YFe3Si2 (P6/mmm, #191), (10-10)-oriented surface by DFT-r2SCAN => surface energy 1.99 J/m²